With DFT-PBEsol, we obtain for ZrTcGe (space group P-62m) a shear modulus of 112 GPa and a Young's modulus of 284 GPa.